Computed values

Q: What does r2SCAN meta-GGA give for Cu2RhZr3 (P4/mmm)?
A: The Zr–Cu nearest-neighbor distance is 2.80 Å and the Zr–Rh nearest-neighbor distance is 2.83 Å.

Task: estimate the r2SCAN meta-GGA result for Rb2Li2SrF7 (C2/m).
Answer: Li–F nearest-neighbor distance 1.87 Å, Sr–F nearest-neighbor distance 2.46 Å and Rb–F nearest-neighbor distance 2.81 Å

Task: estimate the r2SCAN meta-GGA result for SnGa14Mg (Amm2).
Answer: smallest gallium–gallium separation d_min 2.64 Å, Ga–Sn nearest-neighbor distance 2.77 Å and Mg–Ga nearest-neighbor distance 2.97 Å

Task: estimate the r2SCAN meta-GGA result for Zr2Nd2O5S2 (I4/mmm).
Answer: Zr–O nearest-neighbor distance 1.96 Å, Nd–O nearest-neighbor distance 2.56 Å and Nd–S nearest-neighbor distance 2.94 Å